crystal & symmetry & functional & remark & result & measured \\
\hline
CuCoF6 & P21/c & r²SCAN+U & - & net spin moment 0.00 μB per atom & - \\
Cs2TlBiCl6 & P21/c & r²SCAN+rVV10 & - & V/N 35.2 Å^3/atom & - \\
Mo$_2$SmSiC & #63 & PBE & 4f moments left out & net spin moment 0.00 μB per atom & - \\
MoNaCs$_2$F$_6$ & #225 & r²SCAN+U & - & V/N 17.3 Å^3/atom & - \\
iridium disulfide (IrS$_2$) & #12 & r2SCAN & - & ρ 7.56 g/cm^3; energy above the convex hull of competing phases 47 meV/atom; atomization energy per atom 4.82 eV atom⁻¹; electronic DOS g(E$_F$) 0.31 per eV per atom & IrS2 (Pnma): density 8.43 g/cm³ (298 K), cohesive energy 4.77 eV per atom \\
BeY$_2$Ca$_2$N$_4$ & #12 & r2SCAN & - & E$_{form}$ -1.46 eV atom⁻¹ & - \\
Bi$_2$Au$_3$Rb$_3$ & #166 & r2SCAN & - & V/N 34.6 Å^3/atom & - \\
TlLaThS4 & I212121 & r²SCAN+rVV10 & - & E$_{form}$ -1.94 eV atom⁻¹ & - \\
MnCs$_2$F$_5$ & #36 & r²SCAN+U+rVV10 & - & V/N 21.0 Å^3/atom & - \\
HfIBr$_2$ & #6 & HSEsol & - & net spin moment 0.00 μB per atom & - \\
NiMnSb$_2$ & #164 & r2SCAN & - & maximum on-site magnetic moment 3.86 μB; magnetization 0.00 T; abs(P(E$_F$)) 0.0 %; energy advantage of parallel spin alignment over the best alternative arrangement -41 meV per magnetic atom & - \\
Os$_5$Sc$_2$B$_4$ & #55 & r2SCAN & - & V/N 11.8 Å^3/atom & - \\